Calculated properties

compound  symmetry  case  functional  remark  result
ordered Hf0.5Zr0.5O2  Pc  Mg_Hf–Vac_O center, 2Hf+1Zr-coordinated O site (mean 2.11 Å), net spin polarization 1 μB in the +1 charge state and 0 μB in the 0 charge state  r²SCAN  one charge is never the lowest (negative U); such values missed their lab check  ħω_eff, charge state q = +1, along the +1/0 configuration coordinate 29 meV; Franck–Condon energy E_FC in final charge state 0, from the ground-state geometry of initial charge state +1 1.18 eV; Huang–Rhys factor S for relaxation in charge state 0 from the geometry of charge state +1 28; ħω_eff, charge state q = 0, along the +1/0 configuration coordinate 36 meV; 0 K emission peak width (FWHM) for capture of a CBM electron by the +1 charge state 0.57 eV
alpha-Al2O3  R-3c  Li_Al, spin-polarized, total moment 1 μB at charge state -1 and 0 μB at charge state -2  r²SCAN  less sure for a partly filled level; such values missed their lab check  ħω_eff, charge state q = -1, along the -1/-2 configuration coordinate 64 meV; Franck–Condon energy E_FC in final charge state -2, from the ground-state geometry of initial charge state -1 0.61 eV; Huang–Rhys factor S for relaxation in charge state -2 from the geometry of charge state -1 6.6; ħω_eff, charge state q = -2, along the -1/-2 configuration coordinate 72 meV; 0 K emission peak width (FWHM) for capture of a CBM electron by the -1 charge state 0.58 eV
monoclinic HfO2  P21/c  Mg on Hf's site next to Ti on Hf's site, net spin 0 μB at charge 0 and 1 μB at charge -1, in a metastable form at charge -1  r²SCAN  one charge is never the lowest (negative U); one vibration describes it poorly; such values missed their lab check  ħω_eff, charge state q = 0, along the 0/-1 configuration coordinate 72 meV; Huang–Rhys factor S for relaxation in charge state -1 from the geometry of charge state 0 90; ħω_eff, charge state q = -1, along the 0/-1 configuration coordinate 33 meV
InGaZnO4  P2/m  Sn_Ga–Vac_In center, cation-ordered structure, In site coordinated by 6 O, average distance 2.19 Å, total magnetic moment 2 μB for q = +2 and 1 μB for q = +1  r²SCAN  the same atoms are lower as another defect; one charge would lose its carrier to a band; such values missed their lab check  ħω_eff, charge state q = +2, along the +2/+1 configuration coordinate 23 meV; Franck–Condon energy E_FC in final charge state +1, from the ground-state geometry of initial charge state +2 0.61 eV; Huang–Rhys factor S for relaxation in charge state +1 from the geometry of charge state +2 15; ħω_eff, charge state q = +1, along the +2/+1 configuration coordinate 30 meV; 0 K emission peak width (FWHM) for capture of a CBM electron by the +2 charge state 0.42 eV